Formula; Symmetry; Case; experiment; Functional; Remark; Result
Zn2OS; I-42d; (110) surface, 8.7 Å film; -; rMS-RPBEl; doubtful: it includes the strain energy of another functional's geometry; surface energy per unit area 0.5 J m⁻²
Pd3AuZn4; P4/mmm; -; -; HSE06; -; calculated bandgap energy 0.0 eV
NbWS2Te2; -; sheet; -; SOGGA; doubtful; vacuum work function 4.9 eV
Mn2ErGe2; #139; (100)-oriented surface, 7.8 Å slab; -; PBEsol; -; "mean nearest-neighbour distance 2.493 Å; extent of the slab's atomic coordinates along the surface normal 6.126 Å; closest atom–atom distance 2.346 Å"
A15 RhCr3; #223; -; -; PBEsol; -; cell volume per atom 12 Å³ per atom
ZrTi2Sn2S10; C2/m; sheet, 1 layer; -; r2SCAN+D3(BJ); -; electron effective mass 0.61 m0
PdYBC; -; (100) surface slab, slab thickness of about 9 Å, indexed in the ordered cell, Pd atoms nearest the surface replaced with Cu; -; OFR2; -; average DOS within approximately ±0.2 eV of the Fermi level 0.317 states/eV per atom
tantalum monoboride; #63; (100)-oriented surface, 8.2 Å slab; TaB (Cmcm): work function 2.89 eV; r2SCAN; -; vacuum work function 4.3 eV
Ni4Co3Fe2; #12; (100)-oriented surface, 10.0 Å slab; -; r2SCAN; -; "mean nearest-neighbour distance 2.421 Å; extent of the slab's atomic coordinates along the surface normal 9.557 Å; closest atom–atom distance 2.396 Å"
SnFe3Hf2; #194; -; -; PBEsol; -; "shear sound speed (polycrystalline) 2.698 km s⁻¹; Θ_D (elastic) 361.9 K"
HgSb2; #141; (110)-oriented surface, 6.2 Å slab; -; r2SCAN+SOC; doubtful: it includes the strain energy of another functional's geometry; surface energy per unit area 0.5 J m⁻²
Cd2SeTe; #31; (100)-oriented surface, 6.7 Å slab; -; LDA; -; surface energy per unit area 0.4 J m⁻²